DFT results

A (1 0 0)-oriented surface of RbRaYWO₆ (F-43m) was studied in r2SCAN meta-GGA, where its γ_surf equals 1.04 J/m².
Within r2SCAN+rVV10, a (1 1 -1)-oriented surface of calcium bismuth tantalate (C2/m) is found to have a γ_surf of 1.21 J/m².
A (02-21)-oriented surface of MgAl₂SiO₆ (R3) was studied in r2SCAN meta-GGA, where its γ_surf equals 1.88 J/m².
A (10-10)-oriented surface of LaPd₂Hg₃ (P6/mmm) was studied in r2SCAN meta-GGA, where its γ_surf equals 0.57 J/m².
Within r2SCAN meta-GGA, a (1 0 0)-oriented surface of NbNiIr (Pnma) (spin-unpolarized) is found to have a γ_surf of 2.26 J/m².
A (0001)-oriented surface of InTiS₂ (P6₃/mmc) was studied in r2SCAN meta-GGA, where its γ_surf equals 0.26 J/m².
A (2 1 1)-oriented surface of Ca₂GaAlO₅ (Ima2) was studied in r2SCAN meta-GGA, where its γ_surf equals 1.47 J/m².
A (20-23)-oriented surface of Ti₂VC₃ (P6₃/mmc) was studied in DFT (PBEsol), where its γ_surf equals 2.74 J/m².
The (10-10) surface of GaSi2Se (P-3m1) was studied in r2SCAN+rVV10, where its γ_surf equals 1.24 J/m².
A (01-15)-oriented surface of ZnPtO₃ (R3c) was studied in r2SCAN meta-GGA (remark: may be polar), where its γ_surf equals 1.73 J/m².
Within r2SCAN meta-GGA, the (132) surface of Ta6O (C2/c) is found to have a γ_surf of 2.49 J/m².
A (2-1-16)-oriented surface of lanthanum indate (R-3) was studied in r2SCAN meta-GGA, where its γ_surf equals 1.02 J/m².